Computed values

Calculations on La3V2N6 (I4/mmm) with SOGGA yield a calculated band gap of 0.00 eV. In the lab, unstrained SiO2 (quartz, P3121) shows a band gap of 9.0 eV (approximate). Calculations on SiO2 (P6222) (+2.4% uniaxial strain along [0001], other dimensions held) with HSE06 yield a calculated band gap of 7.35 eV.